DFT results

| Crystal | Space group | System | Theory | Result | experimental value |
|---|---|---|---|---|---|
| ThTl2I6 | C2/c, no. 15 | - | r2SCAN+rVV10 | crystal density 6.58 g/cc; formation energy with respect to competing phases 25 meV atom⁻¹; cohesive energy E_c 3.27 eV per atom | - |
| SbAs2I9 | P3 | - | r2SCAN+rVV10 | V/N 39 Å3/atom | - |
| VB3 | P6_3/mmc, no. 194 | - | DFT (r2SCAN) | net spin moment 0.0 μB per atom | - |
| bismuth(III) oxide | P-43n, no. 218 | - | hybrid DFT (HSE06) | calculated smallest valence-to-conduction band separation at the same k-point 1.75 eV | Bi2O3 (β, tetragonal, P-421c): band gap 2.58 eV |
| Ti3Ge2N2 | P-3m1, no. 164 | (10-13) facet | DFT (r2SCAN) | specific surface energy 1.1 J m⁻² | - |
| TaHf2Mg2LiN6 | Fddd, no. 70 | - | DFT (PBEsol) | V/N 11 Å3/atom | - |
| full-Heusler TiFe2Ge | - | - | DFT (r2SCAN) | crystal density 8.18 g/cc; cohesive energy E_c 4.76 eV per atom | - |
| Ca2PN3 | Cmce, no. 64 | - | DFT (r2SCAN) | enthalpy of formation -1.3 eV per atom | - |
| Sn5InBeMg2Cu11Te20 | P1, no. 1 | - | r2SCAN+rVV10 | net spin moment 0.0 μB per atom | - |
| Ni6SiTe2 | I4mm, no. 107 | - | r2SCAN+rVV10 | crystal density 8.43 g/cc; formation energy with respect to competing phases 44 meV atom⁻¹; cohesive energy E_c 4.63 eV per atom; DOS(E_F) 0.52 per eV per atom | - |
| ordered Zr0.5Ti0.5Si2 | Amm2, no. 38 | - | DFT (r2SCAN) | enthalpy of formation -0.6 eV per atom | - |
| Ag16In16PSe15S15At | P1 | - | HSEsol | formation energy with respect to competing phases 16 meV atom⁻¹ | - |
| MgGeTeO6 | P4_2nm, no. 102 | - | r2SCAN+rVV10 | G 119 GPa; Young's modulus 298 GPa | - |
| barium aluminum niobate | P6_3mc, no. 186 | F interstitial (F_i) | r2SCAN, against HSE06's band edges | donor ionisation energy (E_C − E_D) 2.08 eV; acceptor energy level E_A measured from the top of the valence band 2.21 eV; ionisation energy of the defect's deepest level with respect to the closer band edge 2.08 eV | - |
| Pd11GdCa3NaO16 | Cm, no. 8 | - | DFT (r2SCAN) | enthalpy of formation -1.5 eV per atom | - |
| 2H delafossite cuprous aluminate | - | - | a learned potential, on slabs that it relaxed and DFT didn't | Wulff-averaged surface energy from slabs optimized by a machine learning interatomic potential without DFT relaxation 1.52 J m⁻²; area fraction of the dominant facet family in the Wulff shape (MLIP-relaxed slabs, no DFT relaxation) 70 %; equilibrium morphology flatness from MLFF-optimised slabs without DFT re-optimisation 1; equilibrium crystal shape (ECS) elongation from MLFF-relaxed slabs without DFT relaxation 1.89; sphericity of the equilibrium crystal shape from slabs relaxed with a machine-learning potential rather than DFT 0.88 | - |